Calculated properties

When CuAg3Au3In3 [P3m1] is calculated with DFT (r2SCAN), the calculated energy gap is 0.00 eV.
When monoclinic LaSrF5 [C2/c, monoclinic] (at the lattice parameters of SrYF5) is calculated with BLYP, the calculated energy gap is 6.83 eV.
When monoclinic BiLa4As2Te [P2/m, monoclinic] is calculated with HSE12, the calculated energy gap is 0.00 eV.
We ran hybrid DFT (HSE06) on monoclinic SnReTeS2Se [Cm, monoclinic] and found that its calculated energy gap is 0.00 eV.
We ran LAK on tetragonal ordered Zr0.5Ti0.5SnSe [P4mm, tetragonal] (at a pressure of 4 GPa) and found that its calculated energy gap is 0.00 eV.
When orthorhombic GeSi6C [Amm2, orthorhombic] (-0.75% uniaxial strain parallel to [001]) is calculated with hybrid DFT (HSE06), the calculated energy gap is 0.00 eV.
We ran HISS on tetragonal Ag2Pd5Mg [I4/mmm, tetragonal] and found that its calculated energy gap is 0.00 eV.
We ran DD-RSH-CAM on tetragonal carbon diselenide (CSe2) [P4_2/mnm, tetragonal] (under a pressure of 3 GPa, starting symmetry P42/mnm) and found that its calculated energy gap is 2.60 eV.
We ran QSGW on monoclinic ordered AlSe0.5S0.5 [P2/m, monoclinic] and found that its calculated energy gap is 3.13 eV.
When CaK2Se2 [P-3m1] (+1.6% biaxial strain in the (10-10) plane, other dimensions held) is calculated with DFT (r2SCAN), the calculated energy gap is 2.47 eV.
When rhombohedral Te2Se [R3m, rhombohedral] (+2.4% biaxial strain parallel to (0001)) is calculated with HSE06+D3, the calculated energy gap is 0.51 eV.
We ran evGW@r²SCAN on orthorhombic CBrN [Pmmn, orthorhombic] and found that its calculated energy gap is 9.69 eV.
We ran r²SCAN+D3(BJ) on monoclinic Al2Ga4P3As3 [Pm, monoclinic] (+2.4% uniaxial strain parallel to [100]) and found that its calculated energy gap is 1.41 eV.
When post-perovskite RhCaO3 is calculated with hybrid DFT (HSE06), the calculated energy gap is 0.00 eV.
When RhNi6Ag [P4/mmm] is calculated with optPBE-vdW, the calculated energy gap is 0.00 eV.
We ran DFT-LDA on monoclinic ZrIn2Se3 [P2_1/m, monoclinic] (+2.4% biaxial strain parallel to (010)) (remark: doubtful: the gap is so narrow that the bands may be crossed or inverted) and found that its calculated energy gap is 0.05 eV.
We ran hybrid DFT (HSE06) on Ba4SiCl4 [C2/m] and found that its calculated energy gap is 0.72 eV.
We ran DD-r²SCANH on tetradymite-type Bi2Te2Se (+1.5% uniaxial strain parallel to [1-100]) and found that its calculated energy gap is 0.57 eV. As measured, unstrained Bi2Te2Se (R-3m) has a band gap of 0.3 eV.
When Sn2WMoS8 [P3m1] is calculated with r²SCAN0 (remark: doubtful: the step to a band edge, which was taken from another method's bands, may not hold here), the calculated energy gap is 1.05 eV.
When Y4In3GaO12 [P-1] is calculated with MN12-SX, the calculated energy gap is 3.54 eV.
We ran DFT (r2SCAN) on PbCd3S3Te [R3m] and found that its calculated energy gap is 1.21 eV.
We ran hybrid DFT (HSE06) on tetragonal Ga7N2P5 [I-4m2, tetragonal] (+1.5% uniaxial strain parallel to [001]) and found that its calculated energy gap is 1.14 eV.
We ran DFT (PBEsol) on orthorhombic PbCu2SeTe2 [Cmc2_1, orthorhombic] and found that its calculated energy gap is 0.00 eV.
When orthorhombic MoNb2O8 [Cmm2, orthorhombic] (at a pressure of 2.5 GPa) is calculated with hybrid DFT (HSE06), the calculated energy gap is 2.50 eV.